Computed values

## monoclinic hafnium dioxide, substitutional Ti impurity at the Hf site complexed with a substitutional Ba impurity at the Hf site, charge -3, spin 1/2, about C1 symmetry, nucleus: Hf with 7 O at 2.06 to 2.21 Å, 3.2 Å from the atom with the most spin
PBEsol on HSE06 geometries results
remark: hardly checked against measurements for such a metal; the isotropic part lacks core polarization
isotropic ¹⁷⁷Hf hyperfine coupling a: 20.8 MHz
axial ¹⁷⁷Hf hyperfine coupling b (A∥ = a + 2b): 0.32 MHz